Calculated properties

Task: estimate the PBEsol ΔSCF on r2SCAN+rVV10 geometries result for a surface Mo atom (bonded to 10 Mo, and to W and Cl of the adsorbate; level with the adsorbate-free surface's top heavy atom; one of 2 alike) beside the adsorbed product of the step WCl5 → WCl4* + Cl* on clean Mo(110) (surface concentration Γ = 0.89 nm⁻²) (remark: its lab check passed, but had no case like this; the product may have lower forms).
Answer: Mo 3d5/2 binding energy (referenced to the Fermi level, calibrated to one measured line) 227.67 eV and EB(Mo 3d5/2) − EB(substrate Mo 3d5/2) -0.23 eV